| formula | symmetry | system | theory | remark | principal ²⁹Si hyperfine value (smallest in size) [MHz] | principal ²⁹Si hyperfine value (middle in size) [MHz] | principal ²⁹Si hyperfine value (largest in size) [MHz] |
|---|---|---|---|---|---|---|---|
| 4H-SiC | P63mc | Sc on Si's site next to interstitial C, 4H polytype, charge -2, spin 1/2, on the quasi-cubic site of Si, about Cs symmetry, nucleus: Si with 5 C at 1.86 to 1.94 Å, 1.86 Å from the atom with the most spin | HSE06 | the isotropic part lacks core polarization | 32.1 | 36.0 | 38.0 |